Calculated properties

We ran r2SCAN on a phosphorus atom occupying a selenium lattice site (site 2 of 2) in ordered CdS0.5Se0.5 in R3m, #160 (x_P = 12.5%) (remark: doubtful: the moment doesn't fit the electron count, so bands are partly filled on this k-mesh) and found that its total magnetic moment per cell is 0.786 Bohr magnetons and its largest atomic spin magnetic moment is 0.187 Bohr magnetons.
When a chlorine atom occupying a selenium lattice site (3-fold site) in a sheet of Bi3Se4 (site fraction 1/16) is calculated with LDA, the lattice parameter a is 4.276 Å, the out-of-plane distance between the outermost atoms is 9.724 Å, the mean dopant–neighbour distance over the 3 closest atoms is 2.884 Å and the ΔA_atom/A_atom is 1.948 %.
We ran WC on the (100) facet of MgHg2Te3 in I-4m2, #119 (9.2 Å slab) and found that its ionization potential (IP) is 5.19 eV.
When WMoSi4 in Cmmm is calculated with LDA (remark: without LO-TO splitting), the ω_max(Γ) is 448 cm⁻¹.
We ran optB88-vdW on a sheet of In3Se2S in Cm (2 layers) and found that its ionization potential (IP) is 6.04 eV.
When a chlorine atom occupying an oxygen lattice site (site 2 of 3) in SnSi2O6 in C2, #5 (site fraction 1/24) is calculated with revPBE, the theoretical maximum gap around the Fermi energy is 2.570 eV and the theoretical HOMO-LUMO gap is 0.000 eV.
We ran PBEsol on LaAl2Ge2 in P-3m1, #164 ((0001) biaxial strain, ε∥ = -1.5%) and found that its density of states within about 0.4 eV of the Fermi energy is 0.358 states/eV per atom.
When the (010) facet of M'-type yttrium orthotantalate (16.3 Å slab) is calculated with LDA, the E_vac − E_CBM is 3.75 eV.